Simulation summary

formula, symmetry, system, functional, remark, result
amorphous InGaZnO4 with 6.9 OH/nm², -, "reaction O-TaCl4* + H2O → O-TaCl3(OH)* + HCl (co-reactant's ligand exchange; following O-H* + TaCl5 → O-TaCl4* + HCl; the grafted Ta is bonded to one O and one OH of the surface), A = 1.16 nm² per surface cell", r²SCAN+rVV10, one patch of a glass that a learned potential made, interatomic distance of the newly created Ta-O bond in the reaction product 1.89 angstrom
4H-SiC, -, "As_{Si}–Vac_{C} pair, 4H polytype, charge 0, spin 1/2, on the hexagonal site of Si and the quasi-cubic site of C, about Cs symmetry, nucleus: As with 3 C at 1.97 to 2.01 Å, part of the defect, 3.07 Å from the atom with the most spin", r²SCAN on HSE06 geometries, the isotropic part lacks core polarization; in a test radical the isotropic part was over 25% off the all-electron value, A_iso(⁷⁵As) 18.9 MHz; axial component T of the As-75 hyperfine tensor (A∥ = a_iso + 2T) -8.42 MHz
"Mo(110), with half a layer of O in threefold hollows (2×1)", -, "C atom (bonded to H and 2 C; one of 5 alike) of intact adsorbed PhSH, coverage 0.89 per nm²", r²SCAN ΔSCF on r²SCAN+rVV10 geometries, "its lab check passed, but had no case like this", C 1s XPS peak position on a Fermi-referenced binding-energy scale calibrated with one measured line 284.44 eV
"(01-12) surface of α (corundum, R-3c) Al2O3", -, "with water at a chemical potential of -1.0 eV from a free molecule's energy at 0 K, lowest termination found", r²SCAN+rVV10, not checked against measurements, water coverage 8.2 H2O per nm²
amorphous SiO2 with 4.1 OH/nm², -, "reaction [C4H10O2Si]H* + Ru(EtCp)2 → [C4H10O2Si]Ru(EtCp)* + EtCpH (Ru(EtCp)2 = bis(ethylcyclopentadienyl)ruthenium) at a full inhibitor layer of butyltrihydroxysilane (bound by Si(nBu)(OH)3 + H* → SiC4H11O2* + H2O; 2.8 per nm²), A = 1.45 nm² per cell", rev-vdW-DF2//r²SCAN+rVV10, not checked against measurements; one patch of a glass that a learned potential made; the slab has a lower form, "ETS − E(separated reactants) 1.14 eV; activation energy Ea referenced to the adsorbed state 1.91 eV; reaction energy with the products still adsorbed, referenced to the separated reactants 0.27 eV; ΔE_rxn (separated reactants → separated products) 1.86 eV"
a-InGaZnO (In:Ga:Zn = 5:1:6), -, "O atom (neighbours Zn at 1.95 Å (which has 4 O), Zn at 1.95 Å (4 O), In at 2.12 Å (5 O), Zn at 2.14 Å (5 O)), quenched, defect-free, sample ID 4, 1 eV broadening applied, energy calibrant: measured ZnO peak", r²SCAN with a full core hole, such values missed their lab check; a learned potential made the glass, O K-edge absorption onset at a cross section of 0.25 Mb 531.67 eV; spectral centroid Ec of the oxygen K-edge absorption in the range 528 to 548 eV 538.86 eV; energy of the 1st of 2 peaks in the oxygen K-edge X-ray absorption spectrum 534.5 eV; hν at the 2nd of 2 O K-edge absorption maxima 543.4 eV
isolated neutral Rh–Ta atom pair, -, "lowest electronic state found, head-on collision, vs. center-of-mass energy", scalar-relativistic r²SCAN, "not checked against measurements; lacks spin-orbit coupling, which matters here", distance of closest approach at 1 eV 1.666 angstrom; distance of closest approach at 3 eV 1.623 angstrom; distance of closest approach at 10 eV 1.520 angstrom; distance of closest approach at 30 eV 1.367 angstrom; distance of closest approach at 100 eV 1.152 angstrom
nonpolar layered hexagonal AlN with its layers held flat and titanium substituting for 4.17% of the cations and carbon for 4.17% of the anions, -, "zero pressure, one Al46Ti2C2N46 SQS", r²SCAN+rVV10, not checked against measurements, a lattice parameter 3.302 angstrom; unit-cell dimension along the c axis 4.157 angstrom
the reaction Ru(CH3)Cp(CO)2* → Ru(CH3)(CO)2* + (Cp)* on Ru(0001), -, -, rev-vdW-DF2, this method missed its lab check; it probably has a faster way to split; DFT didn't follow the whole path, Ea from the adsorbed reactant 0.74 eV; saddle-point energy with respect to the gaseous reactant -2.09 eV
gas-phase reaction MoO2Cl2(AsH3) → MoO2Cl2 + AsH3, -, -, ωB97M-V//PBE0-D3(BJ) in PySCF, this method missed its lab check, bond dissociation enthalpy (BDE) at 298 K 10.7 kJ/mol
bromine-terminated silicon (100)-(2×1) with one bromine atom at each end of every dimer, -, "band of the Si-Br stretch of Br bonded to Si (mixed with the motion of the slab's own bonds; 8 modes per cell), in-plane cell area of 1.2 nm²", r²SCAN+rVV10, "less sure, as it couples to atoms that were held", harmonic wavenumber of the lowest mode in the band 437 cm^-1; upper end of the band's harmonic frequency range 490 cm^-1; harmonic frequency ω seen with the IR field perpendicular to the surface plane 490 cm^-1; harmonic IR band position for light polarized parallel to the surface 462 cm^-1
clean Cu(111), -, "reaction [C4H9S]* + MoCl5 → Cl* + [C4H9S]MoCl4 at a full inhibitor layer of butanethiol (bound by BuSH → C4H9S* + ½ H2; 6.1 per nm²), 1.48 nm² surface unit cell, gas-phase pressure of 10 Pa", transition-state theory on rev-vdW-DF2//r²SCAN+rVV10, "not checked against measurements; a higher saddle may lie on the way; an inhibitor lifts off the surface, over an unknown barrier; from a constrained structure, not a true saddle; includes a rearrangement of the surface; the adsorbed precursor is ionized, so this holds only at about one per cell; the separated products may be too high; the top may be a constrained point on the way into the layer; with estimated vibrations", "log10(net TOF / s⁻¹) at 250 °C, without competing reactions -16.6; log10(net TOF / s⁻¹) at 400 °C, without competing reactions -13.0; log10(net TOF / s⁻¹) at 550 °C, without competing reactions -10.8"
regular Si-O bond near the interface of HfO2/SiO2 on Si(001), -, "1.7 Å into the amorphous SiO2 from interface 1, the upper (001) face of Si against SiO2, total charge 0, reaction: among the atoms of Si-O + H2, a step that breaks Hf-H and H-H and forms O-H and Si-H", r²SCAN+rVV10, one path at one site in one model; a more direct path may be much lower; not checked against measurements, transition-state energy relative to the isolated neutral site and gas-phase H2 2.63 eV
a-InGaZnO (In:Ga:Zn = 4:2:3), -, "O atom (bonded to 2 In and 2 Zn; 3.50 Å from the defect) at an O vacancy (charge +2; the missing O was bonded to 2 In and 1 Zn; nearest metals Zn at 2.0 Å, In at 2.4 Å, In at 2.6 Å, In at 3.1 Å and Zn at 3.1 Å)", LAK on r²SCAN geometries, such values missed their lab check; a learned potential made the glass, ¹⁷O quadrupole coupling C_Q (eQV_zz/h) 2.13 MHz
CH2F2* on Ir(211), -, -, detailed balance with unit sticking on optB88-vdW//rev-vdW-DF2, the same calculation in rev-vdW-DF2 missed its lab check on binding energies, log10(k_des/s⁻¹) at 200 °C 11.8; log10(k_des/s⁻¹) at 300 °C 12.2; log10(k_des/s⁻¹) at 400 °C 12.5
180° domain boundary on (11-20) in wurtzite GaP, -, "armchair inversion domain wall, biaxial strain of +3% normal to the polar axis", HSE06 on r²SCAN+rVV10 geometries, not checked against measurements, "γDW 220.6 mJ/m²; Ea for one-step motion of the whole domain wall, per unit area 261.0 mJ/m²"
CH3CH2CH2* → CH3CHCH2* + H* on the Si-terminated TaSi2(10-12) surface, -, -, RPBE//rev-vdW-DF2, -, Ea from the adsorbed reactant 1.19 eV
β-Si3N4(0001) with 6.0 OH and 6.0 NH per nm², -, "reaction O-H* + Ru(dmpd)2 → O-Ru(dmpd)* + Hdmpd (Ru(dmpd)2 = bis(2,4-dimethylpentadienyl)ruthenium), 1.50 nm² cell", optB88-vdW//r²SCAN+rVV10, r2SCAN+rVV10 missed its lab check on barriers; a lower path may exist; the saddle may be that of another motion; the slab has a lower form, activation energy Ea referenced to the adsorbed state 0.90 eV; ETS − E(separated reactants) -0.13 eV
Lu adatom on Al/Lu-terminated C15 Al2Lu(110), -, "lowest-energy termination, no surface reconstruction", r2SCAN, this method missed its lab check on pure metals' adatoms; its lowest form is Lu on Al's site plus Al adatom; uses lower magnetic states in which it wasn't relaxed; a lower electronic state may exist; this ideal face wouldn't be stable in equilibrium, "activation energy for migration along [-110] 1.82 eV; diffusion activation energy Q = E_f + Em along [-110], stoichiometric crystal at 300 °C 2.29 eV; migration barrier along [-110] relative to the lowest metastable state on the path 1.50 eV"
amorphous Ga-Zn oxide (Ga:Zn = 1:1), -, "O atom (bonded to 1 Ga and 3 Zn; 3.06 Å from the defect) at an O vacancy holding one H (charge +1; as H on metal; the missing O was bonded to 2 Ga and 2 Zn; nearest metals Zn at 1.6 Å, Zn at 1.9 Å, Ga at 3.1 Å, Zn at 3.1 Å and Ga at 3.2 Å)", LAK on r²SCAN geometries, "such values missed their lab check; a learned potential made the glass; includes a lasting rearrangement of the glass; the sign means little, as η is near 1", ¹⁷O quadrupole coupling C_Q (eQV_zz/h) 1.93 MHz
magnesium oxide MgO, Fm-3m, "point defect Vac_{O}, defect charge of 0", r2SCAN, "such values missed their lab check, which had only other elements; the frozen core may make Mg's shifts 10 to 20% too large", "initial-state contribution to the Mg 2p XPS binding-energy shift from the pristine crystal, averaged over 6 atoms 2.1 Å from the defect centre 0.01 eV"
N dangling bond with three Ga back bonds close to the interface of Al2O3 on (0001) GaN, -, "1.1 Å into the GaN from interface 2, the N face, (000-1), of GaN against Al2O3, total charge 0, reaction: among the atoms of N• + H2, a step that breaks N-H and forms N-H", LC-ωPBE, one path at one site in one model; the dangling bond's spin starts on another atom; not checked against measurements, EFS − EIS 0.00 eV
a-InGaZnO (In:Ga:Zn = 1:3:2), -, "O atom (bonded to 2 Ga and 2 Zn; 3.84 Å from the defect) at an O vacancy holding one H (charge +1; as H on metal; the missing O was bonded to 2 In, 1 Ga and 1 Zn; nearest metals In at 2.1 Å, In at 2.2 Å, Ga at 2.2 Å, Zn at 2.6 Å and Zn at 3.6 Å)", LAK on r²SCAN geometries, such values missed their lab check; a learned potential made the glass, ¹⁷O quadrupole coupling C_Q (eQV_zz/h) -2.73 MHz
"third transition state in the aqueous cleavage of the Sn-O bond of Sn(OH)3-OIn(OH)2(H2O) (a cluster model of an oxide of In, Ga, Zn or Sn, such as IGZO or ITO) by H2O2 (keeping its O-O bond)", -, "3 further explicit waters, etchant at 1 mol/L, a path on which the metal first binds the new group; at this point: Sn-O breaks", B3LYP-D4/C-PCM, -, Sn–O distance to the leaving group 3.173 angstrom; imag. freq. (abs. value) 84 cm^-1
alpha-GeTe, -, "point defect Mo_{Ge}, atoms exchanged with reservoirs of the pure elements", rev-vdW-DF2 with HSE06 band edges, not checked against measurements, energy of defect formation with the Fermi level at the gap centre 1.80 eV; equilibrium charge state for a mid-gap Fermi level 1 e
bare (110) face of RuAl, -, "surface Ru atom (bonded to H, 6 Al and 4 Ru; level with the adsorbate-free surface's top heavy atom; one of 2 alike) beside reacted PH3 (split into HP (on Ru) and 2 × H (on Ru)), surface coverage 1.00 nm⁻²", r²SCAN on r²SCAN+rVV10 geometries, other products may be lower, Ru Bader charge (ground state) -1.64 e; Bader charge of Ru with the core hole (hole charge included) -1.50 e
amorphous In-Zn oxide (In:Zn = 1:3), -, "O atom (bonded to 1 In and 3 Zn; 3.28 Å from the defect) at an O vacancy holding two H (charge 0; as two H on metals; the missing O was bonded to 1 In and 3 Zn; nearest metals Zn at 2.1 Å, Zn at 2.1 Å, Zn at 2.3 Å, In at 2.3 Å and Zn at 3.2 Å)", r2SCAN, "such values missed their lab check; a learned potential made the glass; the sign means little, as η is near 1", ¹⁷O quadrupole coupling C_Q (eQV_zz/h) -1.29 MHz; quadrupolar asymmetry parameter ηQ 0.90
ferroelectric orthorhombic HfO2, -, "point defect Li_{i}, atoms exchanged with reservoirs of the pure elements", r²SCAN with HSE06 band edges, a lower state may be missing; not checked against measurements, energy of defect formation with the Fermi level at the gap centre -0.25 eV; equilibrium charge state for a mid-gap Fermi level 1 e